Calculated properties

Ag1 Al3 Ni8 in P-6m2 was studied in PET-OMat-S (machine-learned potential), where its lowest optical phonon at the zone centre (negative if imaginary) equals -108.1 cm⁻¹.
Within MACE-MPA-0 (machine-learned potential), Au2InSn in R-3m (remark: doubtful: it relaxed to a cell whose proportions differ from the given one's by over 8%) is found to have a lowest optical phonon at the zone centre (negative if imaginary) of 67.40 cm⁻¹.
Within GGA-PBEsol, C1 Sn1 Zr6 in R-3 is found to have a lowest optical phonon at the zone centre (negative if imaginary) of 69.96 cm⁻¹.
Within r²SCAN, 21H-SiC in P3m1 (-1.5% biaxial strain in the (0001) plane) is found to have a lowest optical phonon at the zone centre (negative if imaginary) of 46.02 cm⁻¹, a mean electronic relative permittivity of 6.540, a long-wavelength refractive index (mean over directions) of 2.557 and a birefringence (extraordinary less ordinary index) of 0.058. Measurements on unstrained SiC (3C, F-43m) find an electronic permittivity of 6.52 (index squared extrapolated to zero photon energy, refractive index extrapolation). Measurements on unstrained SiC (hexagonal (synthetic moissanite), P63mc) find a size of the birefringence of 0.043 (single crystal, at 589 nm). Measurements on unstrained SiC (phase not stated) find a refractive index of 2.6 (at 1550 nm).
Within SevenNet-l3i5 (machine-learned potential), Ca4SnGeSe6 in C2/m is found to have a lowest optical phonon at the zone centre (negative if imaginary) of -66.46 cm⁻¹.
Within HSEsol, LaPt2Ga2 in P4/nmm is found to have a lowest optical phonon at the zone centre (negative if imaginary) of 55.45 cm⁻¹.
Within HSE06+D3(BJ), C22H14N2 in P21/c (at 1.5 GPa) is found to have a lowest optical phonon at the zone centre (negative if imaginary) of 46.86 cm⁻¹.
O6 Pt1 Sb2 Sr1 in R3 was studied in PET-OMat-S (machine-learned potential) (remark: doubtful: it relaxed to a cell whose proportions differ from the given one's by over 8%), where its lowest optical phonon at the zone centre (negative if imaginary) equals 27.37 cm⁻¹.
Within rev-vdW-DF2, ZrHfSe2Te2 in P2/m is found to have a lowest optical phonon at the zone centre (negative if imaginary) of 59.38 cm⁻¹.
Within GGA-PBEsol, Ir1 Sb1 in P63mc is found to have a lowest optical phonon at the zone centre (negative if imaginary) of 15.34 cm⁻¹.
Within MACE-MPA-0 (machine-learned potential), MgVO3 in Cmcm is found to have a lowest optical phonon at the zone centre (negative if imaginary) of 98.80 cm⁻¹.
Within MACE-MPA-0 (machine-learned potential), Al1 Cu10 Sn1 in P-62m is found to have a lowest optical phonon at the zone centre (negative if imaginary) of 67.83 cm⁻¹.
Be1 Te2 Zn1 in P-4m2 (-0.75% biaxial strain in the (001) plane) was studied in GGA-PBEsol, where its lowest optical phonon at the zone centre (negative if imaginary) equals 72.92 cm⁻¹, its mean electronic relative permittivity equals 8.241 and its long-wavelength refractive index (mean over directions) equals 2.871.
Within PET-OMat-S (machine-learned potential), Cs2AuRhCl6 in Fm-3m is found to have a lowest optical phonon at the zone centre (negative if imaginary) of 41.04 cm⁻¹.
Within PET-MAD-S 1.6 (machine-learned potential), Hf1 La2 Rh4 Sn3 in P-4m2 is found to have a lowest optical phonon at the zone centre (negative if imaginary) of 30.11 cm⁻¹.
Within PET-OMat-S (machine-learned potential), Fe4 Ni1 Pt3 in C2/m is found to have a lowest optical phonon at the zone centre (negative if imaginary) of 80.70 cm⁻¹.
As2 Ca3 Lu3 P1 S3 in Cm was studied in PET-MAD-S 1.6 (machine-learned potential), where its lowest optical phonon at the zone centre (negative if imaginary) equals 89.38 cm⁻¹.
C5H12Cl2N4OZn in P-1 was studied in PET-OMat-S+D3(BJ) (machine-learned potential), where its lowest optical phonon at the zone centre (negative if imaginary) equals 45.12 cm⁻¹.
Mo2Nb2CN in P3m1 was studied in MACE-MPA-0 (machine-learned potential), where its lowest optical phonon at the zone centre (negative if imaginary) equals 55.66 cm⁻¹.
Within GFN1-xTB (tight binding), 2H-Ge is found to have a lowest optical phonon at the zone centre (negative if imaginary) of 48.73 cm⁻¹.
Pt1 Ta2 in I4/mcm was studied in SOGGA, where its lowest optical phonon at the zone centre (negative if imaginary) equals 79.56 cm⁻¹.
C14H14B2N2O12Pt in P-1 (at 4.5 GPa) was studied in rVV10 (remark: doubtful: the cell isn't fully relaxed), where its lowest optical phonon at the zone centre (negative if imaginary) equals 44.77 cm⁻¹.
Ga1 In4 P4 Sb1 in Imm2 was studied in GAM, where its lowest optical phonon at the zone centre (negative if imaginary) equals 39.49 cm⁻¹.
Within LDA, Ge2 Ni1 in Fm-3m is found to have a lowest optical phonon at the zone centre (negative if imaginary) of 177.6 cm⁻¹.
Within MACE-MPA-0 (machine-learned potential), Ag1 Mg1 Pd2 in P4/mmm is found to have a lowest optical phonon at the zone centre (negative if imaginary) of 96.22 cm⁻¹.
Within EAM (force field), TiNi3 in Fm-3m is found to have a lowest optical phonon at the zone centre (negative if imaginary) of 197.0 cm⁻¹.
Within LDA, Ba2 Hg1 N1 Pt1 in P4/mmm is found to have a lowest optical phonon at the zone centre (negative if imaginary) of 28.58 cm⁻¹.
Within optB88-vdW, F2 In1 Tl1 in Amm2 is found to have a lowest optical phonon at the zone centre (negative if imaginary) of 30.43 cm⁻¹.
Within GGA-PBEsol, C4 Mo1 Ti2 W1 in C2/m is found to have a lowest optical phonon at the zone centre (negative if imaginary) of 134.5 cm⁻¹.
Within SevenNet-0 (machine-learned potential), B2 Co1 Fe1 in Amm2 is found to have a lowest optical phonon at the zone centre (negative if imaginary) of 182.1 cm⁻¹.
Within rVV10, CH3SiNO in Pnma (at 4 GPa) is found to have a lowest optical phonon at the zone centre (negative if imaginary) of 73.52 cm⁻¹.
Within r²SCAN, Cu3 P1 S4 in P-43m is found to have a lowest optical phonon at the zone centre (negative if imaginary) of 33.45 cm⁻¹.